compound & theory & remark & forward activation barrier from the adsorbed reactant [eV] \\
\hline
elementary step *SiN → *N + *Si on Ru(0001) & r²SCAN+rVV10//rev-vdW-DF2 & the same calculation in rev-vdW-DF2 missed its lab check & 0.36 \\
the reaction NH2NH* → NH2* + NH* on Mo(321) & rev-vdW-DF2 & this method missed its lab check & 0.48 \\